First-principles data

crystal, space group, case, functional, E_surf [J m⁻²]
Ce2Rh4Pt2B, P4/mmm, (102) slab, r²SCAN, 1.8
AgAu, R-3m, (0001) slab, r²SCAN, 0.9
Hf2Fe3Si, P63/mmc, (11-22) surface, r²SCAN+rVV10, 2.8
Cu2MnI4, I-42m, (100) slab, r²SCAN, 0.1